Computed values

Q: What does r²SCAN+D3(BJ) give for NaPVO4 [I-4] (on the lattice of NaBVO4) (remark: doubtful: the run may have ended in a false, metastable or unconverged electronic or spin state)?
A: The electronic DOS in a window of about ±0.2 eV centered on the Fermi energy is 0.583 states/eV per atom and the near-EF spin polarization is 100 %.

Task: estimate the HSE result for ScZrN2 [R-3m].
Answer: electronic DOS in a window of about ±0.2 eV centered on the Fermi energy 0.205 states/eV per atom and average Fermi velocity 9.162 10⁵ m/s

Q: What does HSE give for Ti2TaMo2 [R-3m]?
A: The electronic DOS in a window of about ±0.2 eV centered on the Fermi energy is 0.745 states/eV per atom.

Task: estimate the rev-vdW-DF2 result for Au3Cu5 [Cmmm].
Answer: electronic DOS in a window of about ±0.2 eV centered on the Fermi energy 0.296 states/eV per atom

Q: What does GGA-PBEsol give for Zr4CN3 [I4/mmm]?
A: The electronic DOS in a window of about ±0.2 eV centered on the Fermi energy is 0.290 states/eV per atom, the polycrystalline shear modulus in the Voigt-Reuss-Hill approximation is 171.5 GPa, the aggregate Young's modulus Y (VRH) is 421.9 GPa, the C11 is 568.6 GPa, the C12 is 112.2 GPa and the C13 is 108.1 GPa.

Q: What does HSE give for ScLaPt2Al2 [P-3m1] (at 12 GPa)?
A: The electronic DOS in a window of about ±0.2 eV centered on the Fermi energy is 0.406 states/eV per atom.

Q: What does HSE give for TaVSi4 [Cm]?
A: The electronic DOS in a window of about ±0.2 eV centered on the Fermi energy is 0.460 states/eV per atom.

Task: estimate the HSE result for Ge5C [P3m1].
Answer: electronic DOS in a window of about ±0.2 eV centered on the Fermi energy 0.070 states/eV per atom

Task: estimate the GGA-PBEsol result for Nb4C2SiSn [P-6m2].
Answer: electronic DOS in a window of about ±0.2 eV centered on the Fermi energy 0.477 states/eV per atom, polycrystalline shear modulus in the Voigt-Reuss-Hill approximation 98.40 GPa, aggregate Young's modulus Y (VRH) 252.9 GPa, C11 295.2 GPa, C12 125.9 GPa and C13 156.4 GPa

Task: estimate the LDA result for Sn2Se3 (tin sesquiselenide) [R-3m].
Answer: electronic DOS in a window of about ±0.2 eV centered on the Fermi energy 0.352 states/eV per atom, polycrystalline shear modulus in the Voigt-Reuss-Hill approximation 15.74 GPa, aggregate Young's modulus Y (VRH) 42.57 GPa, C11 89.65 GPa, C12 37.64 GPa and C13 36.02 GPa

Task: estimate the r²SCAN result for AgHf2Ti [P4/mmm].
Answer: electronic DOS in a window of about ±0.2 eV centered on the Fermi energy 0.857 states/eV per atom and average Fermi velocity 2.636 10⁵ m/s

Q: What does GGA-PBEsol give for ZrV3C4 [Pmmm]?
A: The electronic DOS in a window of about ±0.2 eV centered on the Fermi energy is 0.494 states/eV per atom, the polycrystalline shear modulus in the Voigt-Reuss-Hill approximation is 178.3 GPa, the aggregate Young's modulus Y (VRH) is 443.4 GPa, the VRH Poisson's ratio is 0.243, the polycrystalline longitudinal sound velocity is 9.195 km s⁻¹ and the polycrystalline transverse sound velocity is 5.354 km s⁻¹.

Q: What does GGA-PBEsol give for Ni2Co3Pd [P-6m2] (-1% biaxial strain parallel to (11-20))?
A: The electronic DOS in a window of about ±0.2 eV centered on the Fermi energy is 1.029 states/eV per atom, the near-EF spin polarization is -68.89 %, the max. atomic spin moment ms is 1.800 μ_B, the ΔE vs. the undeformed cell is 2.893 meV atom⁻¹ and the mean in-plane stress (negative in compression) is -4.099 GPa.

Q: What does r²SCAN give for Sn3SiGe4 [Pmm2] (at 3 GPa)?
A: The electronic DOS in a window of about ±0.2 eV centered on the Fermi energy is 0.029 states/eV per atom.

Task: estimate the r²SCAN result for LuTe [P4/nmm].
Answer: electronic DOS in a window of about ±0.2 eV centered on the Fermi energy 0.498 states/eV per atom, average Fermi velocity 4.987 10⁵ m/s, Drude plasma energy ħω_p averaged over directions 3.744 eV, Drude ħω_p (ab-plane component) 4.357 eV, Drude plasma energy ħω_p along the c axis 2.017 eV and bulk resistivity × MFP, directional mean 20.10 10⁻¹⁶ Ω m²

Q: What does v2-sregTM give for V5Ni [Cmmm]?
A: The electronic DOS in a window of about ±0.2 eV centered on the Fermi energy is 1.140 states/eV per atom.

Q: What does TM give for Hf2ZrNbN4 [Pmmm]?
A: The electronic DOS in a window of about ±0.2 eV centered on the Fermi energy is 0.340 states/eV per atom.

Task: estimate the HISS result for LaPdCuZn [R3m] (-1.2% biaxial strain parallel to (11-20)).
Answer: electronic DOS in a window of about ±0.2 eV centered on the Fermi energy 0.455 states/eV per atom, average Fermi velocity 6.252 10⁵ m/s, ΔE vs. the undeformed cell 2.371 meV atom⁻¹ and mean in-plane stress (negative in compression) -1.575 GPa

Task: estimate the r²SCAN result for HfMo2CN2 [I4mm] (lattice parameters set to HfNb2CN2 values).
Answer: electronic DOS in a window of about ±0.2 eV centered on the Fermi energy 0.446 states/eV per atom, Drude plasma energy ħω_p averaged over directions 5.328 eV, Drude ħω_p (ab-plane component) 6.490 eV, Drude plasma energy ħω_p along the c axis 0.964 eV, bulk resistivity × MFP, directional mean 10.17 10⁻¹⁶ Ω m² and ab-plane ρ × λ 6.885 10⁻¹⁶ Ω m²

Q: What does rSCAN give for Ta2Si3C5 [P3m1]?
A: The electronic DOS in a window of about ±0.2 eV centered on the Fermi energy is 0.281 states/eV per atom.

Q: What does optB88-vdW give for MgZrCo [Cmcm] (at 9 GPa)?
A: The electronic DOS in a window of about ±0.2 eV centered on the Fermi energy is 0.689 states/eV per atom.

Q: What does rMS-RPBEl give for Y2MoAl3 [R-3m] (lattice parameters set to Sc2MoAl3 values)?
A: The electronic DOS in a window of about ±0.2 eV centered on the Fermi energy is 0.691 states/eV per atom.

Q: What does GGA-PBEsol give for CaPdCuP2 [I-4m2]?
A: The electronic DOS in a window of about ±0.2 eV centered on the Fermi energy is 0.213 states/eV per atom, the polycrystalline shear modulus in the Voigt-Reuss-Hill approximation is 55.66 GPa, the aggregate Young's modulus Y (VRH) is 144.0 GPa, the C11 is 190.6 GPa, the C12 is 54.80 GPa and the C13 is 89.76 GPa.

Q: What does GGA-PBEsol give for Li2Zn3Al [R-3m]?
A: The electronic DOS in a window of about ±0.2 eV centered on the Fermi energy is 0.272 states/eV per atom, the polycrystalline shear modulus in the Voigt-Reuss-Hill approximation is 43.87 GPa, the aggregate Young's modulus Y (VRH) is 105.0 GPa, the C11 is 119.3 GPa, the C12 is 31.42 GPa and the C13 is 19.27 GPa.

Task: estimate the HSE result for CGe5Si2 [P3m1].
Answer: electronic DOS in a window of about ±0.2 eV centered on the Fermi energy 0.057 states/eV per atom

Task: estimate the LDA result for MoSbBi [I4/mmm].
Answer: electronic DOS in a window of about ±0.2 eV centered on the Fermi energy 0.575 states/eV per atom

Q: What does rSCAN give for Ta2AuZn [P4/mmm]?
A: The electronic DOS in a window of about ±0.2 eV centered on the Fermi energy is 0.535 states/eV per atom and the average Fermi velocity is 5.768 10⁵ m/s.

Q: What does GGA-PBEsol give for V2Pd [P4/nmm] (at 4 GPa)?
A: The electronic DOS in a window of about ±0.2 eV centered on the Fermi energy is 0.866 states/eV per atom.

Task: estimate the BLYP result for YZrNi4Al2 [P-6m2].
Answer: electronic DOS in a window of about ±0.2 eV centered on the Fermi energy 0.732 states/eV per atom

Task: estimate the WC result for Mo3As [Pm-3n] (remark: doubtful).
Answer: electronic DOS in a window of about ±0.2 eV centered on the Fermi energy 0.673 states/eV per atom

Task: estimate the HSE result for GeSbTe3 [R3m] (-2.4% uniaxial strain along [1-100], other dimensions held).
Answer: electronic DOS in a window of about ±0.2 eV centered on the Fermi energy 0.451 states/eV per atom

Task: estimate the mBEEF result for KO8 [I4mm].
Answer: electronic DOS in a window of about ±0.2 eV centered on the Fermi energy 0.485 states/eV per atom